Calculated properties

According to DFT-PBE, Ni2GeSi [P2_1/m] has an atomic volume of 13.0 A^3/atom.
At the DFT-PBEsol level, RbNaS3 [Cmc2_1] shows a hole effective mass (harmonic mean over directions) of 2.622 mₑ, a Voigt–Reuss–Hill shear modulus of 9.58 GPa, a Hill Young's modulus EH of 24.40 GPa, a largest normal-mode wavenumber at the simulation cell's Brillouin-zone center of 467.3 cm-1, a Poisson's ratio (Voigt–Reuss–Hill average) of 0.274 and a polycrystalline longitudinal elastic wave velocity vl of 3.491 km s⁻¹.
At the DFT-PBEsol level, the (010) surface of TiMo [Cmmm] (4.6 Å film) shows a work function of 4.71 eV.
According to PBE+D3(BJ), a 2D form of SnGeBi2Sb2Se8 has a DOS within ~0.4 eV of EF of 0.143 states/eV per atom.
According to DFT-r2SCAN, InGa2N3 [P3m1] has a theoretical largest spacing between adjacent energy levels near the Fermi level of 0.909 eV and a theoretical HOMO-LUMO gap of 0.909 eV.
According to DFT-PBE, the Ru2GeSi (100) surface [P2_1] (4.8 Å slab) has an average distance from each atom to its closest neighbor of 2.435 Å, a z_max − z_min of the slab's atomic positions of 3.378 Å and a minimum interatomic distance of 2.377 Å.
At the rSCAN level, C_N in Ga2NP [R3m] (1-in-7 replacement) (remark: doubtful: it includes the strain energy of another functional's geometry) shows a substitution energy E_sub of 1.50 eV.
At the DFT-PBE level, the In3Al2As2Sb3 (100) surface [Imm2] (8.9 Å slab) shows a surface formation energy of 0.42 J/m².
At the DFT-PBEsol level, the (100) surface of γ-P3N5 [Imm2] (6.5 Å film) shows a work function of 6.54 eV.
At the PBE+D3(BJ) level, a 2D form of WSeTe [Pnma] (2 monolayers) shows an ionization potential of 4.69 eV.
According to HSE06@PBE, the Ge4S3Se5 (100) surface [C2] (10.2 Å slab) has a theoretical smallest direct gap of 2.147 eV.
At the optB88-vdW level, the ZrTi4N5 (001) surface [Immm] (22.8 Å slab) (remark: doubtful: it includes the strain energy of another functional's geometry) shows a surface formation energy of 3.03 J/m².
According to DFT-PBE, FeSi-type rhenium monosilicide has a DOS within ~0.4 eV of EF of 0.603 states/eV per atom.
According to optB88-vdW, TaSnSe2S2 [Pm] (remark: doubtful: it includes the strain energy of another functional's geometry) has a formation energy of -0.68 eV per atom.
At the DFT-PBEsol level, Cd2SeS [P-4m2] shows a ρ of 5.266 g cm⁻³, an average distance from each atom to its closest neighbor of 2.561 Å, an average distance from Se to its 4 nearest neighbors of 2.624 Å and an average distance from S to its 4 nearest neighbors of 2.540 Å.
According to DFT-r2SCAN, Mg5Hg3 [P6_3/mcm] has a DOS within ~0.4 eV of EF of 0.282 states/eV per atom.